Calculated properties

## a Ga vacancy near the interface of Al2O3 on As-terminated In0.5Ga0.5As(001), 5.4 Å into the In0.5Ga0.5As from interface 1, the upper As-terminated (001) face of In0.5Ga0.5As against Al2O3
hybrid DFT (HSE06) results
remark: one site in one model; one charge is only metastable; the defect moves or rebonds away from this site; this method missed its lab check
thermodynamic charge transition level ε(+3/+1) referenced to the In0.5Ga0.5As valence band maximum: -0.10 eV
thermodynamic charge transition level ε(+2/+1) referenced to the In0.5Ga0.5As valence band maximum: -0.31 eV
thermodynamic charge transition level ε(+1/0) referenced to the In0.5Ga0.5As valence band maximum: 0.84 eV
thermodynamic charge transition level ε(+1/-3) referenced to the In0.5Ga0.5As valence band maximum: 0.58 eV